Calculated properties

Q: What does rVV10 give for Li2H6PtO6 (P-3, trigonal) (ε_biax = -2.25% in the (0001) plane, all other strains zero)?
A: The strain energy Es is 3.374 meV/atom and the half-trace of the in-plane stress tensor (compression negative) is -3.382 GPa.

Q: What does PET-OMat-S (machine-learned potential) give for SnZrO4 (I-4m2, tetragonal) (+2.4% equibiaxial strain in (001))?
A: The strain energy Es is 11.34 meV/atom and the half-trace of the in-plane stress tensor (compression negative) is 5.161 GPa.

Q: What does PET-OMat-S (machine-learned potential) give for MoRbSeO6 (P312, trigonal) (uniaxial [11-20] strain of +3%, laterally clamped)?
A: The strain energy Es is 7.522 meV/atom and the uniaxial stress (tension positive) is 2.301 GPa.

Task: estimate the r²SCAN result for CaCu2GeTe4 (I-42m, tetragonal) (-0.8% equibiaxial strain in (100)).
Answer: strain energy Es 0.434 meV/atom and half-trace of the in-plane stress tensor (compression negative) -0.284 GPa

Q: What does r2SCAN+D3(BJ) give for Zr3S3Se2Te (Cm, monoclinic) (+1.5% equibiaxial strain in (001))?
A: The strain energy Es is 4.808 meV/atom and the half-trace of the in-plane stress tensor (compression negative) is 1.977 GPa.

Q: What does LDA give for RbCsTeF6 (P3, trigonal) (+0.5% equibiaxial strain in (0001))?
A: The strain energy Es is 0.135 meV/atom and the half-trace of the in-plane stress tensor (compression negative) is 0.253 GPa.

Task: estimate the PET-OMAD-S+D3(BJ) (machine-learned potential) result for 2H-AlAgO2 (uniaxially strained by +1.5% along [1-100]).
Answer: strain energy Es 2.036 meV/atom and uniaxial stress (tension positive) 4.047 GPa

Q: What does r2SCAN+SOC give for Zn2Hg2CdSe5 (I-4m2, tetragonal) (ε_biax = +2% in the (001) plane, all other strains zero)?
A: The strain energy Es is 7.463 meV/atom and the half-trace of the in-plane stress tensor (compression negative) is 2.170 GPa.